Ge2SbGaTe5 in P3m1, P3m1 order with 40% unlike pairs by DFT (PBE) (remark: doubtful: it includes the strain energy of another functional's geometry) -> relative energy taking the P3m1 atomic ordering with 20% unlike-species pairs as zero 1.731 meV atom⁻¹